DFT results

## B1 scandium nitride, +4.5% uniaxial strain along [111]
r²SCAN results
energy relative to the unstrained cell: 30.00 meV/atom
uniaxial stress, positive in tension: 18.86 GPa

## IrCuZnAl [I-4m2], on the lattice of IrCuZnGa
optPBE-vdW results
density of states within about 0.2 eV of the Fermi level: 0.322 states/eV per atom
mean Fermi velocity: 7.069 10⁵ m/s

## tetragonal BaNi2As2
GGA-PBEsol results
volume: 19 Å³/atom

## Hf2Mo [Cmcm]
rev-vdW-DF2 results
volume: 20 Å³/atom

## NbCu5 [F-43m], at 6 GPa
HSE results
remark: without LO-TO splitting
top optical phonon: 399 cm-1

## CoPdPt2Ni4Ge2Si2 [I4mm]
DFT-LDA results
energy of formation: -0.5 eV/atom

## Sc4NSe3 [Cmmm]
HSE results
energy of formation: -1.7 eV/atom

## SbNS2Cl6 [Immm]
HSE06+BSE results
binding energy of the lowest direct exciton: 2.199 eV
energy of the lowest bright exciton: 2.287 eV